Compound  Space group  System  Functional  Remark  Result  measured
BN  F-43m  -  vdW-DF-cx  doubtful: it includes the strain energy of another functional's geometry  formation energy from the elements -1.38 eV atom⁻¹  formation enthalpy = -266.8 kJ/mol (cubic (c-BN), 298 K, fluorine combustion calorimetry)
orthorhombic ScYBN3  Imm2, #44  -  DFT-r2SCAN  doubtful  harmonic mean of the directional hole effective masses 0.689 mₑ  -
Li2BiNbO6  R-3  -  MACE-MPA-0 (machine-learned potential)  -  atomic volume 11.9 A^3/atom  -
Pt3Zn3Sn2  Pmm2  -  PET-OMat-S (machine-learned potential)  -  B0 91 GPa  -
2H-SnS2  P-3m1  -1.6% biaxial strain in the (0001) plane  DFT (LDA)  -  E_strain 5.532 meV per atom; ⟨σ∥⟩ (tension positive) -2.617 GPa  -
1T-TiSe2  -  at a pressure of 1.5 GPa  PBE+D3(BJ)  without LO-TO splitting  highest-frequency Γ mode without LO–TO splitting 322 cm^-1  -
trigonal WTiCN  P3m1, #156  -  DFT-HSE06  -  computed energy gap 0.00 eV  -
rhombohedral tantalum niobium zirconium nitride TaNb2ZrN4  R3m, #160  -  PET-MAD-S 1.6 (machine-learned potential)  -  formation energy from the elements -1.32 eV atom⁻¹  -
rhombohedral yttrium aluminum nitride YAlN2  R-3m, #166  -  RPBE  -  harmonic mean of the directional hole effective masses 0.451 mₑ  -
ZrGeTe4  Cmc21  -  DFT (LDA)  -  formation energy from the elements -0.53 eV atom⁻¹  -
trigonal MoCr4CAs4  P3m1, #156  -  DFT-PBEsol  -  density of states within about 0.2 eV of the Fermi energy 0.709 states/eV per atom  -
tetragonal Hf-Ni-Sn compound Hf2Ni2Sn  P4/mbm, #127  -  DFT-r2SCAN  doubtful: it includes the strain energy of another functional's geometry  formation energy from the elements -0.58 eV atom⁻¹  -